Hf5NbRu6 in Immm | r²SCAN | average DOS within approximately ±0.4 eV of the Fermi level 0.491 states/eV per atom
SrH2S2 in P-3m1, no. 164, two-dimensional structure, 1 layer | LDA | VBM depth below vacuum 5.41 eV
PbFCl-type CaHCl, neutral hydrogen monovacancy, 48-atom cell | vdW-DF2 | total magnetization of the cell 1.001 μB | maximum local spin moment 0.066 μB
CuInTe2 in R3m, no. 160, neutral indium monovacancy, 28-atom cell | r²SCAN | average DOS within approximately ±0.4 eV of the Fermi level 0.360 states/eV per atom
Al4PAsSb2 in I-4 | SOGGA11-X | calculated maximum gap around the Fermi energy 3.413 eV | calculated energy gap between occupied and unoccupied states 3.413 eV
hafnon (HfSiO4) | revTPSS | ΔEf -3.23 eV per atom; vs experiment: formation enthalpy -2050.6 kJ/mol (hafnon (zircon structure), 298 K, drop solution calorimetry)
AuAgSn2 (001) surface in P21/m, no. 11, 7.0 Å film | HSE06 (remark: doubtful: it includes the strain energy of another functional's geometry) | surface energy 0.41 J/m2
Pb6S4SeTe in Cm, Br substituting for S (site 4 of 4), 1 in 12 | rVV10 | ΔE_sub -0.22 eV
Y3RhPd2Ga3 in P-62m, no. 189 | PBEsol | bulk modulus B0 108 GPa
Li2CrF6 in P42/mnm | M05 (remark: doubtful) | calculated maximum gap around the Fermi energy 2.889 eV
Al2Si2SO5 in Cm | SevenNet-l3i5 (machine-learned potential) | polycrystalline transverse sound velocity 4.525 km s⁻¹ | ΘD (elastic) 650.0 K
Mg2AgGaSe4 (100) surface in I-42m, no. 121, 11.9 Å film | PBEsol | VBM depth below vacuum 5.91 eV
CuAgIn4Sb2Se4 in C222, no. 21 | PBEsol | reflectance R at λ = 589 nm 35.19 % | refractive index at 589 nm 3.568 | optical constant k at λ = 589 nm 1.074 | refractive index at 193 nm 1.218 | optical constant k at λ = 193 nm 1.956
A15 Ta3Au in Pm-3n, no. 223, lanthanum incorporated on the tantalum sublattice, 1 in 24 | r²SCAN | length of lattice vector a 5.249 Å | avg. dopant–NN distance (14 neighbors) 3.148 Å | volume change per atom 2.254 %
Co2NiCu (100) surface in I-4m2, no. 119, 5.3 Å film | MACE-MPA-0 (machine-learned potential) | surface energy 2.15 J/m2
Au5Ag6Ga, (001) film, about 12 Å thick ({110} on the underlying tetragonal axes), with Li for the outermost Ag | HSEsol | work function 3.90 eV